Relaxed structures from a DFT study of these cases:
- C on O's site with added H near the interface of amorphous HfO2 on amorphous InGaZnO4
- C on O's site near the interface of amorphous HfO2 on amorphous InGaZnO4

They can include metastable forms and reference structures, such as a clean host or a free molecule. Learned potentials proposed many of the starting structures, and made any amorphous part.

A periodic cell (CGa20Hf40In20O159Zn20, charge +5, net moment 1 μB), relaxed in r2SCAN:
260
Lattice="11 0 0 0 11 0 0 0 26.3517" pbc="T T T"
O 8.725 6.881 0.006
O 6.022 8.339 0.172
O 5.322 10.992 0.379
O 4.47 5.801 0.598
O 3.358 8.149 0.779
In 9.474 2.337 0.881
Ga 1.329 4.179 0.906
Zn 5.319 1.923 1.008
C 9.188 7.194 1.127
O 10.429 7.597 1.218
Zn 6.285 6.793 1.38
O 7.759 9.756 1.58
O 0.886 10.107 1.604
In 9.829 9.954 1.734
In 1.972 0.948 1.848
In 4.914 9.448 1.817
O 6.957 5.055 1.864
O 1.531 5.593 1.966
Zn 7.353 0.533 2.164
O 3.796 2.008 2.247
O 1.035 2.829 2.162
O 8.463 7.157 2.184
O 6.749 2.321 2.332
In 3.461 6.475 2.442
O 9.393 0.929 2.566
O 9.285 3.688 2.691
Ga 0.44 6.899 2.688
O 3.275 10.366 2.744
O 5.267 7.623 2.844
Ga 8.456 5.319 2.97
Zn 5.869 3.839 3.1
O 1.832 7.864 3.163
O 5.911 10.7 3.379
Zn 3.017 3.149 3.582
O 4.274 4.713 3.585
Ga 1.743 9.642 3.594
O 10.249 5.995 3.743
Zn 4.319 0.714 3.75
In 0.117 3.894 3.833
O 10.204 9.281 3.784
O 1.232 0.506 3.982
Zn 8.234 2.409 3.985
In 10.228 0.339 4.636
O 7.71 5.977 4.559
In 9.142 7.736 4.756
O 1.865 4.009 4.852
O 3.578 6.86 4.916
In 5.707 7.284 4.85
Ga 6.859 10.367 4.9
O 6.728 3.3 4.969
O 7.285 8.633 5.082
O 8.181 0.678 5.209
O 3.69 1.772 5.242
O 10.177 2.606 5.178
O 2.27 9.53 5.398
In 3.563 4.922 5.712
Ga 7.199 4.787 5.952
In 2.036 0.601 6.124
Zn 5.351 2.153 6.104
Ga 2.995 8.053 6.179
O 5.907 0.121 6.287
O 5.627 5.684 6.305
O 0.021 10.685 6.491
O 9.896 7.566 6.647
O 4.788 8.444 6.716
Ga 10.655 3.074 6.942
Zn 0.392 8.785 6.986
Ga 7.75 1.011 7.112
O 8.299 4.894 7.408
O 1.82 7.441 7.417
O 0.039 4.785 7.48
Ga 4.891 10.13 7.495
O 1.004 1.916 7.605
O 6.471 2.292 7.657
O 3.248 4.529 7.689
Ga 9.712 6.096 7.7
O 3.164 10.729 7.735
O 9.204 2.18 7.756
Zn 5.593 6.977 7.813
O 8.49 10.58 8.002
Zn 1.687 5.627 8.223
In 10.408 0.418 8.462
O 7.27 7.256 8.711
O 0.608 9.567 8.892
In 7.816 3.469 8.958
O 5.807 10.424 9.026
Zn 2.023 2.289 9.189
O 4.551 6.436 9.322
In 7.607 9.199 9.265
Ga 2.403 10.016 9.306
Ga 4.203 4.535 9.364
O 10.309 6.689 9.399
Zn 5.508 1.395 9.457
O 3.949 2.666 9.557
O 3.691 8.905 9.974
O 6.119 4.468 10.082
O 2.41 5.434 10.179
Ga 10.917 8.369 10.151
O 2.166 0.484 10.32
O 7.2 1.94 10.259
O 10.1 0.96 10.426
O 9.014 3.99 10.625
In 6.382 6.595 10.591
Ga 3.191 7.169 10.595
O 9.288 9.078 10.638
Ga 9.654 5.704 10.832
O 1.365 2.768 10.979
O 1.438 7.951 11.113
O 6.523 8.785 11.104
Ga 4.95 9.848 11.097
O 5.098 0.666 11.316
In 8.316 0.639 11.37
Zn 0.648 0.626 11.578
In 3.422 1.829 11.585
Zn 6.8 3.352 11.709
Ga 1.734 4.413 11.687
O 8.216 6.456 11.671
O 4.595 6.756 11.932
O 0.002 5.196 11.966
O 3.559 3.916 12.117
In 9.865 3.237 12.468
In 8.601 8.468 12.585
O 0.3 9.972 12.601
O 4.217 9.39 12.744
O 7.94 2.18 12.898
Ga 4.517 5.207 12.89
Ga 1.079 8.348 12.989
O 8.161 10.535 13.084
O 10.788 1.576 13.239
O 6.267 4.558 13.201
O 2.699 1.027 13.363
O 10.416 7.49 13.389
Zn 5.521 8.198 13.39
O 2.027 6.688 13.459
O 1.241 3.94 13.615
Zn 7.834 5.841 13.736
O 7.229 7.645 13.874
Zn 10.251 10.732 13.963
O 9.394 4.602 14.061
Hf 0.241 5.729 14.139
Zn 3.32 10.314 14.115
Hf 1.452 2.132 14.447
Hf 7.483 1.002 14.634
O 4.28 5.467 14.727
O 1.896 8.858 14.746
O 5.708 2.275 15.039
Hf 3.032 7.094 15.234
Hf 5.755 4.247 15.342
O 4.738 8.184 15.253
O 9.007 10.907 15.473
O 0.71 0.345 15.561
O 6.109 10.858 15.669
O 8.475 2.4 15.767
O 2.906 2.602 15.848
O 7.369 5.301 15.845
O 1.679 5.635 15.851
O 0.148 2.835 15.963
O 10.232 6.038 15.96
O 3.42 10.693 16.055
Hf 9.241 4.288 16.252
Hf 4.545 1.277 16.449
Hf 10.06 1.197 16.615
Hf 5.852 9.074 16.636
Hf 1.402 9.753 16.65
O 7.594 8.23 16.777
O 2.486 7.836 17.124
O 10.888 8.312 17.101
O 5.413 4.257 17.29
Hf 0.657 6.444 17.421
Hf 1.794 3.359 17.454
O 10.914 4.34 17.715
O 5.165 7.384 17.838
O 10.496 10.639 17.892
O 5.893 1.424 17.988
Hf 6.774 6.078 17.986
Hf 9.088 8.88 17.964
O 8.35 4.623 18.087
O 3.532 2.259 18.231
O 9.422 2.054 18.369
O 2.303 10.229 18.352
O 5.168 9.872 18.502
O 2.159 5.143 18.564
O 8.023 10.488 18.577
O 1.106 1.945 18.651
Hf 3.641 8.446 18.907
Hf 5.309 3.168 19.033
O 8.155 7.27 19.013
O 10.615 6.137 19.304
Hf 9.82 3.887 19.367
Hf 2.614 0.863 19.587
O 5.906 5.247 19.607
O 1.744 7.733 19.624
Hf 6.346 0.19 19.67
Hf 9.668 0.478 19.669
O 10.039 8.894 19.983
O 6.933 2.485 20.105
O 4.622 1.221 20.346
Hf 1.373 5.733 20.33
O 4.333 7.553 20.63
O 2.997 9.89 20.583
O 0.458 0.162 20.71
O 4.182 3.756 20.651
O 0.507 3.984 20.729
Hf 9.256 7.035 20.682
O 9.635 2.277 20.873
O 8.823 4.975 20.859
Hf 0.972 9.079 20.896
O 8.15 0.062 20.985
Hf 4.681 5.58 21.336
O 2.332 1.947 21.355
O 5.955 9.913 21.434
Hf 7.607 3.522 21.66
O 0.18 7.067 21.734
Hf 0.442 2.233 21.841
O 2.602 5.871 21.915
O 7.814 7.878 21.866
Hf 4.204 2.265 22.205
O 6.516 5.223 22.181
Hf 4.152 9.223 22.16
Hf 7.705 9.92 22.54
O 2.125 8.644 22.569
O 4.063 0.159 22.848
O 6.257 2.355 22.832
O 4.26 4.251 23.072
O 9.791 9.239 23.069
O 8.711 3.205 23.328
O 5.032 7.603 23.275
Hf 6.907 6.773 23.403
Hf 1.637 6.887 23.37
O 0.802 0.883 23.473
O 0.472 3.422 23.566
O 8.71 0.482 23.723
O 8.736 6.073 23.904
O 3.42 2.162 24.226
O 6.321 0.017 24.343
O 7.609 8.57 24.352
Hf 10.436 10.741 24.397
Hf 7.442 1.971 24.51
Hf 9.902 4.457 24.475
O 0.088 6.228 24.518
Hf 9.723 7.848 24.612
O 3.018 6.184 24.681
Hf 4.258 0.26 24.838
O 0.603 8.846 24.819
O 3.728 9.316 24.804
Hf 1.392 2.177 25.006
Hf 4.178 4.299 25.018
O 5.921 5.758 24.972
Hf 4.454 7.39 25.476
O 5.679 2.953 25.684
O 8.421 3.576 25.749
O 10.828 1.143 25.914
O 9.386 9.585 25.872
Hf 7.266 9.96 25.938
O 2.467 0.536 26.053
O 2.557 3.603 26.065
O 10.923 3.757 26.152
O 7.902 1.006 26.31
Zn 6.843 4.538 26.337
In 1.959 9.389 26.274

A periodic cell (CGa20Hf40In20O159Zn20, charge +6), relaxed in r2SCAN:
260
Lattice="11 0 0 0 11 0 0 0 26.3517" pbc="T T T"
O 10.644 4.15 0.026
O 8.71 6.95 0.041
O 6.021 8.332 0.187
O 5.34 10.991 0.4
O 4.467 5.767 0.616
O 3.36 8.112 0.811
In 9.519 2.397 0.91
Ga 1.241 4.214 0.872
Zn 5.272 1.926 1.019
C 9.207 7.201 1.157
O 10.458 7.566 1.245
Zn 6.316 6.799 1.384
O 7.753 9.733 1.606
O 0.867 10.117 1.608
In 1.917 0.975 1.823
In 4.923 9.435 1.817
In 9.814 9.956 1.758
O 6.973 5.058 1.874
O 0.845 2.785 2.042
Zn 7.344 0.546 2.099
O 1.567 5.506 2.075
O 3.719 2.043 2.233
O 8.493 7.151 2.228
O 6.671 2.298 2.382
In 3.474 6.466 2.446
O 9.377 0.932 2.575
Ga 0.462 6.854 2.707
O 3.265 10.389 2.677
O 9.225 3.659 2.781
O 5.281 7.611 2.852
Ga 8.465 5.318 2.991
Zn 5.883 3.869 3.112
O 1.823 7.87 3.161
O 5.898 10.698 3.371
Zn 3.064 3.151 3.625
O 4.297 4.722 3.636
Ga 1.761 9.657 3.558
Zn 4.301 0.709 3.715
In 0.121 3.848 3.808
O 10.262 5.961 3.759
O 10.185 9.29 3.804
O 1.232 0.52 3.971
Zn 8.182 2.371 3.979
In 10.232 0.348 4.639
O 7.713 5.976 4.579
In 9.134 7.731 4.745
O 1.866 3.993 4.835
O 3.573 6.879 4.906
In 5.706 7.287 4.858
Ga 6.858 10.37 4.879
O 6.72 3.305 4.989
O 7.284 8.636 5.072
O 8.184 0.676 5.207
O 3.71 1.768 5.229
O 10.222 2.579 5.192
O 2.375 9.582 5.334
In 3.533 4.964 5.723
Ga 7.189 4.789 5.968
In 2.049 0.593 6.114
Zn 5.365 2.135 6.102
Ga 2.997 8.088 6.159
O 5.915 0.114 6.279
O 5.618 5.693 6.308
O 0.047 10.659 6.477
O 9.88 7.546 6.634
O 4.794 8.44 6.713
Ga 10.668 3.065 6.948
Zn 0.36 8.763 7.008
Ga 7.756 0.996 7.117
O 8.299 4.88 7.41
O 1.81 7.443 7.366
O 0.041 4.782 7.476
Ga 4.9 10.126 7.49
O 1.021 1.902 7.591
O 6.483 2.284 7.652
O 3.237 4.537 7.682
Ga 9.706 6.086 7.704
O 3.169 10.716 7.725
O 9.215 2.166 7.752
Zn 5.592 6.981 7.824
O 8.507 10.559 7.982
Zn 1.678 5.64 8.237
In 10.42 0.404 8.453
O 7.276 7.252 8.705
O 0.612 9.555 8.887
In 7.826 3.456 8.966
O 5.824 10.428 9.009
Zn 2.029 2.28 9.183
O 4.554 6.427 9.324
In 7.611 9.196 9.265
Ga 2.409 10.011 9.305
Ga 4.202 4.533 9.37
O 10.32 6.689 9.39
Zn 5.514 1.393 9.46
O 3.954 2.666 9.536
O 3.702 8.9 9.96
O 6.129 4.461 10.076
O 2.403 5.443 10.167
Ga 10.92 8.373 10.165
O 2.163 0.483 10.306
O 7.209 1.927 10.258
O 10.115 0.95 10.41
O 9.032 3.989 10.614
In 6.39 6.59 10.594
Ga 3.198 7.171 10.604
O 9.289 9.077 10.634
Ga 9.662 5.705 10.83
O 1.379 2.771 10.967
O 1.448 7.96 11.112
O 6.521 8.784 11.092
Ga 4.951 9.845 11.099
O 5.087 0.664 11.301
In 8.342 0.645 11.376
Zn 0.656 0.629 11.58
In 3.419 1.835 11.58
Zn 6.798 3.349 11.712
Ga 1.736 4.415 11.683
O 8.224 6.46 11.665
O 4.601 6.756 11.928
O 0.008 5.198 11.963
O 3.572 3.93 12.084
In 9.863 3.249 12.479
In 8.613 8.471 12.592
O 0.29 9.97 12.59
O 4.214 9.387 12.739
O 7.945 2.186 12.893
Ga 4.52 5.209 12.895
Ga 1.086 8.354 12.994
O 8.159 10.536 13.079
O 10.792 1.581 13.227
O 6.271 4.56 13.2
O 2.693 1.029 13.351
O 10.424 7.49 13.384
Zn 5.524 8.203 13.392
O 2.035 6.691 13.454
O 1.252 3.942 13.608
Zn 7.836 5.845 13.745
O 7.233 7.648 13.867
Zn 10.262 10.737 13.969
O 9.399 4.611 14.062
Hf 0.25 5.732 14.14
Zn 3.325 10.32 14.112
Hf 1.456 2.134 14.45
Hf 7.483 1.006 14.635
O 4.283 5.468 14.727
O 1.899 8.863 14.741
O 5.707 2.278 15.043
Hf 3.039 7.102 15.232
Hf 5.759 4.249 15.348
O 4.745 8.19 15.25
O 9.008 10.913 15.469
O 0.707 0.35 15.553
O 6.112 10.864 15.671
O 8.474 2.407 15.765
O 7.374 5.305 15.847
O 1.687 5.644 15.85
O 2.908 2.601 15.851
O 0.148 2.84 15.961
O 10.238 6.043 15.959
O 3.418 10.7 16.047
Hf 9.246 4.294 16.256
Hf 4.547 1.277 16.455
Hf 10.057 1.204 16.613
Hf 5.865 9.075 16.634
Hf 1.407 9.764 16.651
O 7.61 8.239 16.773
O 2.495 7.848 17.12
O 10.896 8.318 17.102
O 5.422 4.261 17.296
Hf 0.663 6.45 17.419
Hf 1.801 3.365 17.46
O 10.923 4.347 17.715
O 5.175 7.386 17.833
O 10.507 10.648 17.887
O 5.901 1.428 17.994
Hf 6.778 6.079 17.992
Hf 9.098 8.887 17.964
O 8.358 4.628 18.093
O 3.536 2.262 18.24
O 2.313 10.249 18.348
O 9.428 2.062 18.37
O 5.181 9.875 18.497
O 2.168 5.145 18.568
O 8.036 10.498 18.581
O 1.106 1.971 18.674
Hf 3.65 8.453 18.895
Hf 5.318 3.167 19.037
O 8.161 7.279 19.015
O 10.624 6.139 19.306
Hf 9.831 3.895 19.369
Hf 2.605 0.87 19.602
O 5.911 5.249 19.614
O 1.755 7.739 19.62
Hf 6.361 0.194 19.669
Hf 9.684 0.485 19.67
O 10.05 8.904 19.986
O 6.935 2.478 20.122
Hf 1.386 5.745 20.329
O 4.623 1.213 20.355
O 4.346 7.553 20.623
O 3.009 9.888 20.573
O 0.484 0.174 20.695
O 4.202 3.747 20.666
Hf 9.267 7.04 20.676
O 0.509 4.004 20.763
O 9.645 2.284 20.876
O 8.827 4.98 20.864
Hf 0.984 9.086 20.896
O 8.174 0.063 20.996
Hf 4.693 5.576 21.341
O 2.337 1.958 21.389
O 5.979 9.909 21.431
Hf 7.625 3.518 21.674
O 0.197 7.087 21.725
Hf 0.44 2.258 21.858
O 2.619 5.875 21.915
O 7.841 7.874 21.889
Hf 4.173 9.204 22.127
Hf 4.233 2.248 22.201
O 6.523 5.218 22.196
Hf 7.722 9.922 22.546
O 2.142 8.655 22.573
O 4.078 0.128 22.855
O 6.27 2.349 22.853
O 4.255 4.239 23.092
O 9.804 9.259 23.098
O 8.722 3.199 23.34
O 5.038 7.604 23.284
O 0.82 0.831 23.445
Hf 6.912 6.771 23.412
Hf 1.65 6.897 23.361
O 0.471 3.392 23.647
O 8.718 0.487 23.744
O 8.719 6.069 23.968
O 3.484 2.123 24.244
O 7.626 8.569 24.37
Hf 10.435 10.753 24.425
O 6.338 10.987 24.356
Hf 7.455 1.968 24.528
Hf 9.892 4.471 24.519
O 0.088 6.248 24.478
Hf 9.731 7.853 24.627
O 3.013 6.185 24.696
Hf 4.299 0.208 24.841
O 0.607 8.861 24.848
Hf 1.507 2.079 24.928
O 3.732 9.288 24.856
Hf 4.152 4.297 25.031
O 5.907 5.756 24.983
Hf 4.458 7.37 25.486
O 5.638 2.958 25.724
O 8.358 3.521 25.739
O 10.858 1.273 25.894
O 9.407 9.607 25.903
O 2.433 3.63 26.002
Hf 7.284 9.946 25.953
O 2.484 0.5 26.055
O 7.918 0.989 26.347
Zn 6.818 4.525 26.343
In 1.969 9.36 26.303

A periodic cell (CGa20Hf40In20O159Zn20, charge +6), relaxed in r2SCAN:
260
Lattice="11 0 0 0 11 0 0 0 26.3517" pbc="T T T"
O 7.917 0.993 0.024
Zn 6.934 4.679 0.083
O 6.082 8.365 0.233
O 5.276 0.028 0.461
O 4.437 5.616 0.537
In 9.588 2.24 0.772
C 9.877 6.335 0.775
Ga 1.299 4.096 0.882
O 3.381 8.03 0.876
Zn 5.163 1.982 1.035
O 10.821 7.199 1.083
O 9.883 5.211 1.375
O 7.758 9.821 1.623
O 0.74 9.987 1.633
Zn 6.962 7.438 1.724
In 1.808 0.886 1.835
In 9.754 9.289 1.75
In 4.816 9.466 1.825
Zn 7.326 0.653 2.042
O 0.588 2.722 1.999
O 7.169 5.317 1.955
O 3.587 1.989 2.232
O 1.752 5.256 2.177
O 6.572 2.43 2.346
In 3.609 6.412 2.387
O 9.163 1.456 2.746
O 8.711 7.538 2.694
Ga 0.556 6.54 2.762
O 3.116 10.291 2.767
O 5.356 7.664 2.866
Ga 8.637 5.693 3.036
Zn 6.033 4.107 3.067
O 1.738 7.757 3.208
O 5.848 10.775 3.344
Ga 1.497 9.561 3.581
Zn 4.167 0.647 3.719
Zn 3.25 3.164 3.661
O 4.384 4.773 3.653
O 10.368 5.598 3.85
In 0.314 3.677 3.874
O 10.317 9.444 3.871
O 1.175 0.626 3.971
Zn 7.955 2.329 4.028
In 10.163 0.491 4.604
O 7.76 6.052 4.684
In 9.067 7.966 4.806
O 2.014 3.914 4.909
O 3.59 6.909 4.9
In 5.711 7.317 4.889
Ga 6.743 10.45 4.889
O 6.699 3.382 5.012
O 3.698 1.723 5.245
O 10.125 2.692 5.204
O 7.199 8.745 5.186
O 8.12 0.684 5.254
O 2.074 9.516 5.395
In 3.583 5.016 5.765
Ga 7.219 4.844 6.008
In 1.973 0.628 6.108
Ga 2.952 8.096 6.143
Zn 5.301 2.17 6.154
O 5.85 0.172 6.321
O 5.627 5.731 6.345
O 10.946 10.783 6.47
O 9.922 7.612 6.606
O 4.731 8.491 6.708
Zn 0.41 8.858 6.931
Ga 10.62 3.123 6.986
Ga 7.708 1.027 7.154
O 1.812 7.449 7.394
O 0.054 4.831 7.465
O 8.32 4.926 7.454
Ga 4.843 10.161 7.514
O 0.989 1.965 7.597
O 6.454 2.344 7.661
O 3.251 4.547 7.706
Ga 9.733 6.143 7.676
O 3.1 10.727 7.7
O 9.177 2.207 7.764
Zn 5.538 7.047 7.841
O 8.46 10.606 8.03
Zn 1.69 5.663 8.25
In 10.385 0.443 8.46
O 7.231 7.297 8.703
O 0.581 9.585 8.856
In 7.801 3.497 8.986
O 5.772 10.461 9.029
Zn 2.004 2.307 9.192
O 4.534 6.452 9.341
In 7.573 9.227 9.286
Ga 2.37 10.026 9.301
Ga 4.192 4.551 9.396
O 10.292 6.72 9.384
Zn 5.489 1.42 9.491
O 3.934 2.68 9.555
O 3.674 8.926 9.959
O 6.107 4.481 10.097
Ga 10.894 8.4 10.138
O 2.395 5.454 10.182
O 2.145 0.502 10.302
O 7.195 1.944 10.259
O 10.106 0.98 10.419
O 9.026 4.004 10.619
In 6.372 6.614 10.599
Ga 3.177 7.192 10.61
O 9.267 9.104 10.636
Ga 9.65 5.723 10.825
O 1.358 2.79 10.979
O 1.419 7.978 11.093
O 6.488 8.804 11.102
Ga 4.92 9.869 11.107
O 5.072 0.686 11.335
In 8.331 0.656 11.374
Zn 0.645 0.634 11.586
In 3.395 1.85 11.592
Zn 6.782 3.35 11.73
Ga 1.721 4.435 11.698
O 8.21 6.478 11.658
O 4.585 6.768 11.938
O 10.992 5.218 11.963
O 3.552 3.939 12.103
In 9.862 3.252 12.473
In 8.6 8.477 12.595
O 0.277 9.968 12.582
O 4.183 9.388 12.74
O 7.937 2.188 12.892
Ga 4.511 5.218 12.899
Ga 1.067 8.349 12.982
O 8.127 10.537 13.067
O 10.773 1.577 13.23
O 6.257 4.563 13.207
O 2.664 1.024 13.35
O 2.017 6.685 13.433
O 10.404 7.5 13.398
Zn 5.506 8.212 13.389
O 1.217 3.938 13.612
Zn 7.818 5.847 13.758
O 7.215 7.65 13.865
Zn 10.258 10.728 13.967
O 9.38 4.609 14.06
Hf 0.225 5.737 14.145
Zn 3.296 10.318 14.115
Hf 1.435 2.132 14.455
Hf 7.464 0.988 14.623
O 4.267 5.457 14.733
O 1.881 8.85 14.738
O 5.69 2.258 15.028
Hf 3.024 7.095 15.22
O 4.733 8.179 15.25
Hf 5.737 4.229 15.35
O 0.693 0.326 15.546
O 8.988 10.886 15.45
O 6.099 10.841 15.67
O 8.458 2.381 15.757
O 1.665 5.646 15.827
O 2.89 2.587 15.858
O 7.353 5.281 15.855
O 0.127 2.808 15.966
O 10.219 6.018 15.972
O 3.397 10.691 16.047
Hf 9.234 4.265 16.253
Hf 4.541 1.255 16.449
Hf 10.037 1.167 16.598
Hf 5.866 9.047 16.634
Hf 1.392 9.738 16.651
O 7.613 8.219 16.765
O 2.493 7.817 17.116
O 10.896 8.28 17.105
O 5.407 4.208 17.298
Hf 0.665 6.415 17.421
Hf 1.786 3.314 17.481
O 10.919 4.313 17.711
O 5.178 7.346 17.828
O 10.501 10.607 17.87
O 5.892 1.385 17.992
Hf 6.766 6.027 18.003
Hf 9.095 8.837 17.966
O 8.349 4.583 18.089
O 3.531 2.215 18.241
O 2.31 10.194 18.347
O 9.423 2.02 18.358
O 5.176 9.833 18.501
O 2.167 5.107 18.561
O 8.039 10.453 18.587
O 1.106 1.911 18.691
Hf 3.648 8.401 18.894
Hf 5.303 3.119 19.046
O 8.157 7.225 19.011
O 10.62 6.095 19.31
Hf 9.825 3.849 19.362
Hf 2.631 0.809 19.596
O 5.898 5.186 19.618
O 1.752 7.688 19.619
Hf 6.358 0.157 19.668
Hf 9.685 0.441 19.652
O 10.051 8.846 19.982
O 6.932 2.425 20.11
Hf 1.381 5.695 20.333
O 4.631 1.163 20.364
O 4.345 7.494 20.625
O 3.011 9.835 20.569
O 0.473 0.111 20.697
O 4.193 3.686 20.688
O 0.523 3.937 20.701
Hf 9.27 6.985 20.676
O 9.631 2.242 20.863
O 8.824 4.921 20.864
Hf 0.981 9.028 20.902
O 8.189 0.034 20.998
O 2.358 1.876 21.375
Hf 4.677 5.508 21.361
O 5.985 9.879 21.432
Hf 7.615 3.458 21.659
O 0.199 7.038 21.735
Hf 0.458 2.174 21.795
O 2.613 5.813 21.924
O 7.829 7.85 21.851
Hf 4.183 9.155 22.117
Hf 4.213 2.2 22.246
O 6.517 5.162 22.192
Hf 7.746 9.865 22.513
O 2.157 8.604 22.577
O 6.263 2.297 22.847
O 4.063 0.053 22.893
O 9.818 9.21 23.045
O 4.271 4.191 23.131
O 8.695 3.119 23.346
O 5.041 7.579 23.301
Hf 6.909 6.735 23.38
Hf 1.689 6.847 23.386
O 0.757 0.822 23.451
O 0.483 3.368 23.483
O 8.769 6.031 23.796
O 8.649 0.359 23.863
O 3.414 2.068 24.256
Hf 9.91 4.403 24.403
O 7.616 8.527 24.35
Hf 10.455 10.667 24.42
O 6.261 0.036 24.451
O 0.112 6.169 24.483
Hf 9.732 7.786 24.545
Hf 7.39 1.968 24.561
O 3.06 6.168 24.704
O 0.606 8.79 24.835
Hf 4.209 0.164 24.891
Hf 1.396 2.136 24.954
O 6.016 5.782 25.016
O 3.715 9.219 24.971
Hf 4.191 4.263 25.103
Hf 4.54 7.301 25.555
O 5.726 2.978 25.735
O 8.457 3.558 25.782
O 10.861 1.05 25.912
O 9.385 9.444 25.91
Hf 7.302 9.969 25.915
O 0.049 3.637 25.957
O 2.409 0.445 26.101
O 2.592 3.481 26.126
O 8.98 6.652 26.298
In 1.938 9.266 26.346
